DFT results

When the lead zinc oxide Pb₄ZnO₅ (I4̄) is calculated with r2SCAN, the density is 8.63 g/cm³, the energy above competing phases is 230 meV/atom and the cohesive energy is 3.79 eV/atom.
We ran r2SCAN on AlGeSe (R3̄m) and found that its density is 3.96 g/cm³ and its cohesive energy is 3.92 eV/atom.